{"formula": "trigonal SrMg₂P₂", "sg": "P3̄m1, No. 164", "xc": "a calculation of masses (PBEsol's bands fitted to HSE06's, without spin-orbit coupling)", "electron Fermi-surface complexity factor calculated with the HSE06 hybrid functional": 6.2, "HSE06 electron DOS mass [m₀]": 1.32, "smallest principal electron effective mass (HSE06) [m₀]": 0.28, "HSE06 electron effective mass along the heaviest direction [m₀]": 1.70, "minimum vertical separation between the two lowest conduction bands near the CBM (HSE06) [eV]": 1.66, "assured Fermi surface complexity factor for electrons from HSE06": 6.2}